First-principles data

Task: estimate the DFT-HSE06 result for N_O point defect close to the interface of amorphous Al<sub>2</sub>O<sub>3</sub> on amorphous In<sub>3</sub>GaZn<sub>2</sub>O<sub>8</sub> (d = 0.1 Å from interface 1 into a-In<sub>3</sub>GaZn<sub>2</sub>O<sub>8</sub>, first shell 1 Al / 1 Ga / 1 In) (remark: one site in one model; a metastable level; the glass itself may hold the carrier; includes a wider rearrangement of the stack; not converged with the cell's size; an unsure charge correction; its depth differs with its charge; this method missed its lab check).
Answer: ε(+4/-1) − E<sub>VBM</sub>, a-In<sub>3</sub>GaZn<sub>2</sub>O<sub>8</sub> 2.06 eV

Q: What does HISS give for Fe on In's site near the interface of amorphous HfO2 on amorphous In3GaZn2O8 (0.7 Å into the amorphous In3GaZn2O8 from interface 2, at a site bonded to 6 O) (remark: one site in one model; includes a wider rearrangement of the stack)?
A: The ε(+1/0) − E<sub>VBM</sub>, a-In<sub>3</sub>GaZn<sub>2</sub>O<sub>8</sub> is 1.22 eV.